DFT results

According to r²SCAN on HSE06 geometries, the (N(O) + Sc(Zr)) complex in monoclinic ZrO₂ (charge -1, spin 1/2, on the O site with 4 Zr at a mean 2.21 Å, about C1 symmetry) (remark: this charge is never the stable one) has a net spin on all the N atoms of 0.78 electrons, a net spin on all the O atoms of 0.21 electrons, a net spin on all the Sc atoms of 0.02 electrons and a net spin on all the Zr atoms of -0.02 electrons.
According to r²SCAN+rVV10, a surface Si atom (bonded to Si and 2 Ge, and to C of the adsorbate; 0.5 Å below the adsorbate-free surface's top heavy atom) beside intact adsorbed C2H4 on pristine Si₀.₅Ge₀.₅(100) with buckled dimers in a p(2×2) arrangement (coverage 0.82 per nm²) (remark: one random arrangement of the alloy) has a bond length Si-Si of 2.36 Å, a shortest bond length Si-Ge of 2.40 Å, a longest bond length Si-Ge of 2.41 Å and a bond length Si-C (to the adsorbate) of 1.94 Å.
At the HSE06 level, near-interface O vacancy in GeO₂/Ge(001) (0.6 Å into the amorphous GeO2 from interface 1, total charge 0, reaction: among the atoms of Ge-Ge + HCl, a step that breaks Ge-Ge and O-H and forms Ge-Cl, Ge-O, Ge-H and Ge-O) (remark: one path at one site in one model; may include a change elsewhere in the stack; not checked against measurements) shows a reaction energy (final less initial state) of -1.68 eV.
At the HSE06 ΔSCF on r²SCAN geometries level, an O atom (neighbours Ga at 1.88 Å (which has 4 O), Ga at 1.95 Å (5 O), In at 2.18 Å (6 O), Zn at 2.22 Å (5 O); 3.56 Å from the defect) at interstitial H (charge -1; as H on metal; nearest metals Ga at 1.6 Å, Zn at 1.8 Å, Ga at 2.9 Å, Ga at 3.2 Å and In at 3.4 Å) in amorphous 3:2:1 indium-gallium-zinc oxide (remark: not checked against measurements; a learned potential made the glass; usually not the lowest form at this charge; without the cell's charged background, about 0.2 eV higher per unit of positive charge) shows a core-level O 1s binding-energy shift (relative to its element's mean in the defect-free film) of 0.25 eV.
At the RPBE//rev-vdW-DF2 level, RuCl4 adsorbed on Ru/Si-terminated CsCl-type RuSi(110) precovered with 7.2 CH3 per nm² (0.97 nm² cell) (remark: the same calculation in rev-vdW-DF2 missed its lab check on clean surfaces; the surface itself rearranges; the layer rearranges into a higher form than its reference, and a lower one may exist) shows an adsorption energy (negative if bound) of 1.25 eV and a change in adsorption energy from the clean surface (positive if weaker) of 3.59 eV.
At the LDA level, α-In₂Se₃-type monolayer Ga₂SSe₂ (S-Ga-Se-Ga-Se, bottom to top) (the polar form is the one with its fourfold metal below, in a form with sixfold metals and the middle anion centred (AbCaB), on the polar form's lattice) (remark: not checked against measurements; the gap closes away from the polar form, so it's sensitive to the k-mesh) shows an energy relative to the polar form of 278.43 meV per 5-atom cell.
At the ωB97M-V//ωB97X-D3(BJ) level, the gas-phase abstraction Rh(C2H4)2(acac) + Cl → Rh(CH3C(O)CHC(CH2)O)(C2H4)2 + HCl (acac: acetylacetonate) (remark: this method missed its lab check on activation energies; a lower saddle may exist) shows an activation enthalpy at 298 K (from separated reactants, doublet path) of -11.3 kJ/mol.
At the ωB97M-V/C-PCM//B3LYP-D4 level, the cleavage of the Ga–N bond by aqueous HF₂⁻ in the GaF₂(H₂O)-NHGa(OH)₂(H₂O) cluster model of GaN (3 further explicit waters, etchant at 1 mol/L, a path on which the metal first binds the new group) (remark: this method missed its lab check; no saddle was found, so a constrained structure stands in for it; includes the metal's uptake of water; the metal may hold too few waters; forms with a further bridge, which can be much lower, were left out) shows a Gibbs energy of the third transition state relative to the separated reactants (Ga-N breaks, 25 °C) of 0.9 kJ/mol.
According to HSE06 ΔSCF on r²SCAN+rVV10 geometries, a C atom (in C2H3O2; bonded to 2 O and C) of reacted acetic acid (split into C2H3O2 (on Sn) and H (on O)) on bare (110)-oriented surface of rutile-structured SnO₂ (coverage 0.78 per nm²) (remark: its lab check passed, but had no case like this; other products may be lower; less sure, as electrons probably drifted into a level that the hole pulls down) has a core-level C 1s binding energy (from the vacuum level of the adsorbate-free surface, calibrated to one measured line) of 295.65 eV.
According to LAK on r²SCAN geometries, a Zn atom (bonded to 4 O; 3.84 Å from the defect) at interstitial H (charge -1; as a hydroxyl; nearest metals Zn at 2.4 Å, Zn at 2.4 Å, Zn at 2.4 Å, Zn at 2.4 Å and In at 2.5 Å) in amorphous InZnO_x (In/Zn = 1/2) (remark: such values missed their lab check; a learned potential made the glass; it may ionize in a larger cell; metals trap two of the electrons, and in HSE06 such forms are almost never as stable as charge +1) has a quadrupole coupling C_Q of ⁶⁷Zn of -28.1 MHz.
At the PBEsol level, rutile TiO2 with 2 Sc for Ti and 1 Mo for Ti in 16 formula units (lowest arrangement found, stress-free, space group Cm, the ideal rutile cell's axes a ≤ b, single domain at 0 K and fixed strain) (remark: the same calculation in r2SCAN+rVV10 missed its lab check; the rutile cell can't hold a distortion that may lower it; functionals give different space groups; the cell is polar, so this may be a frozen ferroelectric's response; undoped rutile TiO2 comes out much too soft) shows a permittivity between fields of ±1 MV/cm (along c) of 326, a polarization induced by 1 MV/cm (along c) of 28.77 μC/cm² and an energy density stored at 1 MV/cm (along c) of 8.09 J/cm³.
At the HISS + one-dimensional multiphonon theory with HSE06 coupling level, Be on B's site in h-BN (P63/mmc) (net spin 1 μB at charge 0 and 0 μB at charge -1) (remark: from an extrapolated curve; near or past the s-wave limit, so it only shows fast capture; such values missed their lab check badly, and real capture can be far faster) shows a direct multiphonon capture cross-section at 300 K (hole capture at charge -1) of 2.5e-13 cm².
According to r²SCAN on r²SCAN+rVV10 geometries, a C atom (in C11H24HfN3; bonded to H, 2 C and Hf; one of 5 alike) of reacted HfCp(NMe2)3 (turned into C11H24HfN3 (with H from the slab, on O)) on (OH + H)/Ge(100)-(2×1) (one pair per dimer, all OH on one side of the row) (coverage 0.78 per nm²) (remark: other products may be lower) has a Bader charge of C (ground state) of -0.20 e, a Bader charge of C (with the core hole, counting its charge) of -1.27 e and an adsorbate's gain of Bader electrons with the core hole (which overstates the charge transfer) of 0.13.
At the DD-r²SCAN level, the point defect Sr(La) in rhombohedral AlLaO₃ (in its lowest form at each charge) (remark: rough, as the host's stress is far from linear; the supercell may bias an open shell's anisotropy; not checked against measurements) shows a slope of the formation energy with tensile biaxial strain in the (001) plane (charge 0) of -8 meV/%, a slope of the formation energy with tensile strain under uniaxial stress along [100] (charge 0, minimum over orientations) of -49 meV/% and a slope of the formation energy with tensile strain under uniaxial stress along [100] (charge 0, maximum over orientations) of 30 meV/%.
According to r2SCAN, Pt migration by the interstitial mechanism in α-quartz GeO2 (P3121) (path: the lowest for long-range travel along one line, charge +2) (remark: a rival form or path lies close; not checked against measurements) has a lowest principal value of the saddle's elastic dipole less the ground state's orientation average (positive if it expands the crystal) of -1.2 eV, a middle principal value of the saddle's elastic dipole less the ground state's orientation average (positive if it expands the crystal) of 3.7 eV and a highest principal value of the saddle's elastic dipole less the ground state's orientation average (positive if it expands the crystal) of 5.1 eV.
According to PBEsol, the band of the antisymmetric Mo-Cl stretch of Cl bonded to Mo (one mode per cell) at the reacting site after the step O-MoCl4* + AlEt3 → O-MoEtCl3* + AlEt2Cl (earlier: MoCl5 binds at O-H and loses Cl as HCl) on hydroxylated (101) face of α-cristobalite SiO₂ with 4.9 OH nm⁻² present as single silanols (1.6 nm² cell) (remark: another conformer than in r2SCAN+rVV10; the product may have lower forms) has a mean length of the stretching bonds of 2.278 Å.
According to r²SCAN+rVV10, a surface Al atom (bonded to 2 O, and to F and C of the adsorbate; 0.1 Å above the adsorbate-free surface's top heavy atom) beside reacted CF2 (split into CF (on Al and O) and F (on Al)) on bare amorphous Al2O3 (coverage 0.90 per nm²) (remark: one small patch, and a learned potential made the glass; other products may be lower) has a shortest bond length Al-O of 1.70 Å, a longest bond length Al-O of 1.80 Å, a bond length Al-F (to the adsorbate) of 1.66 Å and a bond length Al-C (to the adsorbate) of 2.04 Å.
According to PBEsol, Ti hopping between interstitial positions in fluorite CaF₂ (path: the lowest for long-range travel, charge +2) (remark: not checked against measurements) has a migration barrier of 3.22 eV and a migration volume (positive if pressure raises the barrier) of 11.9 Å³.
According to RPBE//r²SCAN+rVV10, the reaction NH2(surface) + 1/2 Br2(g) → Br(surface) + 1/2 N2(g) + H2(g) on GaN(0001) with 75% of the surface Ga atoms terminated by NH₂ and 25% by NH₃, after replacement of 1.0 NH₂/nm² with Br (1.05 nm² cell) (remark: not checked against measurements; the polar slab has an unscreened field) has a mean reaction energy (from zero up to this coverage) of -0.80 eV.
According to HSE06-D3(BJ)//r²SCAN+rVV10, the reaction Fe(CH3)3* → Fe vacancy + Fe(CH3)3(g) at a top Fe atom (originally bonded to 5 F) on FeF₃(011̄2) at its fivefold site (1.33 nm² cell) (remark: not checked against measurements; a state may be metastable; its electronic state is in doubt) has a desorption energy of the etch product of 2.92 eV.
According to PBEsol on HSE06 geometries, a Si dangling bond (backed by two Si and one O) (charge 0; spin moment 1 μB; 0.5 Å into the Si from the Si/SiO2 interface at the channel's lower face; nearest its centre are Si at 0.0 Å, O at 1.6 Å and Si at 2.3 Å) in a stack of Hf₀.₅Zr₀.₅O₂/SiO₂ gate stack on Si(001) (remark: atoms' shifts narrowly missed their lab check; one small model of the interface) has an initial-state Si 2p binding-energy shift caused by the defect (one atom 3.8 Å from the defect's centre) of 0.01 eV, an initial-state Si 2p binding-energy shift caused by the defect (mean over 2 atoms 3.9 Å from the defect's centre) of 0.00 eV, an initial-state Si 2p binding-energy shift caused by the defect (one atom 4.1 Å from the defect's centre) of 0.00 eV, an initial-state O 1s binding-energy shift caused by the defect (one atom 4.1 Å from the defect's centre) of 0.02 eV, an initial-state O 1s binding-energy shift caused by the defect (mean over 2 atoms 4.2 Å from the defect's centre) of -0.01 eV and an initial-state Si 2p binding-energy shift caused by the defect (one atom 4.2 Å from the defect's centre) of 0.01 eV.
At the r²SCAN+rVV10 level, the band of the Mo-O stretch of O bonded to Mo (one mode per cell) at the reacting site after the step O-H* + O-MoO2Cl* → (O)2MoO2* + HCl (earlier: MoO2Cl2 binds at O-H and loses Cl as HCl) on (2×1)-reconstructed Si(100) surface with each dimer capped by one OH and one H and all OH on the same side of the row (1.2 nm² cell) (remark: the product may have lower forms) shows a harmonic wavenumber of 1018 cm-1 and a harmonic wavenumber with D in place of H of 1018 cm-1.
At the harmonic transition-state theory on optB88-vdW//rev-vdW-DF2 level, the reaction IrCp(CO)2* + O* → Ir(cyclo[CCHCHCHCH])(CO)2* + OH* on Ir(111) precovered with 7.4 O per nm² (1.61 nm² cell) (remark: the same calculation in rev-vdW-DF2 missed its lab check on clean surfaces' barriers; may be too fast, as any rise to the separated fragments isn't counted) shows a log10 of the forward rate constant in s⁻¹ (200 °C, per site at unit coverages) of -5.4, a log10 of the forward rate constant in s⁻¹ (300 °C, per site at unit coverages) of -2.2 and a log10 of the forward rate constant in s⁻¹ (400 °C, per site at unit coverages) of 0.0.
According to r2SCAN, a Zn atom (with a share of the trapped electrons; neighbours O at 1.90 and 2.01 Å; nearest metal In at 2.55 Å; 1.17 Å from the defect) at an O vacancy (charge 0; the missing O was bonded to 1 In and 2 Zn; nearest metals Zn at 1.2 Å, In at 1.8 Å, Zn at 2.5 Å, Zn at 3.3 Å and Zn at 3.3 Å) in amorphous 2:1:3 indium-gallium-zinc oxide (remark: not checked against measurements; a learned potential made the glass; with the core hole its sign may differ) has an initial-state Zn 1s binding-energy shift (relative to its element's mean in the defect-free film) of 1.33 eV and an initial-state Zn 1s binding-energy shift (relative to the same atom without the defect) of 1.44 eV.